Calculated properties

Compound, Symmetry, Case, Theory, Remark, Result, experimental value
Co₃PtTe₄, P2/m, -, GGA-PBE, -, avg. NN distance at the Pt site (8 neighbors) 2.760 Å, -
WPdGe, P6̄2m, -, PET-OMAD-S (machine-learned potential), -, elastic stiffness constant C44 97.25 GPa; Poisson's ratio (Hill) 0.345; longitudinal sound velocity vl (polycrystalline) 4.960 km s⁻¹; shear sound speed (polycrystalline) 2.411 km s⁻¹; Debye characteristic temperature from elastic data 328.1 K, -
hexagonal tungstia, P6/mmm, "+1% [112̄0] uniaxial strain, lateral dimensions fixed", MACE-MPA-0 (machine-learned potential), -, total energy per atom referenced to zero strain 1.602 meV per atom; uniaxial normal stress (compression negative) 3.266 GPa, -
cubic scandium(III) nitride, -, ε_biax = +3.6% in the (001) plane, GGA-PBE, -, total energy per atom referenced to zero strain 34.41 meV per atom; average in-plane stress (tensile positive) 12.67 GPa, -
B2 cobalt monoaluminide, -, -, GGA-PBEsol, without LO-TO splitting, highest Γ-point phonon frequency 342 cm^-1, -
WMo3Se8, Pmm2, +2.25% uniaxial strain along [100], rev-vdW-DF2, -, volume 20.8 Å³ per atom, -
ZrSi₂C₃, P3m1, -, DFT-LDA, -, volume 11.9 Å³ per atom, -
HfPtS₄, P2/m, -1.5% uniaxial deformation along [001], MACE-MPA-0+D3(BJ) (machine-learned potential), -, volume 19.8 Å³ per atom, -
ScTeCl, -, 2D slab, HSE, -, EA 4.57 eV, -
Pb2AlNbO6, P4/mmm, +2.4% biaxial strain in the (110) plane, GGA-PBEsol, -, total energy per atom referenced to zero strain 13.66 meV per atom; average in-plane stress (tensile positive) 7.557 GPa, -
Sr₂MnCoO₆, Fm3̄m, -, SevenNet-l3i5 (machine-learned potential), -, volume 11.8 Å³ per atom, -
CoAg₂Cu₅, P3m1, -, r²SCAN, -, total magnetic moment per atom 0.24 μ_B/atom, -
HfZr2CN2, P3m1, "-3% biaxial strain in the (11-20) plane, other dimensions held", GGA-PBE, -, theoretical band gap 0.00 eV, -
Hg₂STe, R3m, -, PET-OMAD-S (machine-learned potential), -, elastic stiffness constant C44 9.60 GPa; Poisson's ratio (Hill) 0.382; longitudinal sound velocity vl (polycrystalline) 2.820 km s⁻¹; shear sound speed (polycrystalline) 1.232 km s⁻¹; Debye characteristic temperature from elastic data 133.6 K, -
ScTaO₄ (scandium orthotantalate), P1̄, -, GGA-PBEsol, -, a 4.975 Å; lattice constant b 5.113 Å; c-axis lattice parameter 5.182 Å; density ρ 7.416 g cm⁻³; average nearest-neighbor distance 1.983 Å; smallest first-neighbour distance of scandium 2.060 Å, -
PtHgSe₂, C2/m, -, PET-MAD-S 1.6 (machine-learned potential), doubtful: it relaxed to a cell whose proportions differ from the given one's by over 8%; without LO-TO splitting, highest Γ-point phonon frequency 226 cm^-1, -
InAlSb₂, P3m1, "+2% [112̄0] uniaxial strain, lateral dimensions fixed", GW (G0W0@PBE), -, theoretical band gap 0.77 eV, -
BaTe₃ (barium tritelluride), P4̄2₁m, +1.2% uniaxial deformation along [100], PET-OMat-S (machine-learned potential), without LO-TO splitting, highest Γ-point phonon frequency 139 cm^-1, -
MoWS₄, -, 2D slab, GGA-PBEsol, -, average nearest-neighbor distance 2.394 Å; separation of the outermost nuclei along the surface normal 3.126 Å; a 3.144 Å; lattice constant b 5.446 Å; avg. NN distance at the W site (6 neighbors) 2.395 Å, -
cubic germanium(II) sulfide, Fm3̄m, -, DFT-LDA, -, Voigt–Reuss–Hill shear modulus 56.47 GPa; aggregate Young's modulus Y (VRH) 136.3 GPa; elastic stiffness constant C11 215.4 GPa; elastic stiffness constant C12 8.65 GPa; elastic stiffness constant C44 36.76 GPa; Poisson's ratio (Hill) 0.207, -
GeO₂ (germanium(IV) oxide), C222₁, -, HSE06@PBE, -, theoretical band gap 5.12 eV, "GeO2 (rutile, P42/mnm): band gap 4.68 eV"
NaLiS, P6₃/mmc, -, r2SCANh, -, theoretical band gap 4.47 eV, -
CrNbTe₂O₁₀, P4, -, GGA-PBE, doubtful: it includes the strain energy of another functional's geometry, formation energy from the elements -1.43 eV/atom, -
Sr3HfZrO7, I4mm, on the lattice of Sr3HfTiO7, WC, -, theoretical Eg (direct) 3.440 eV, -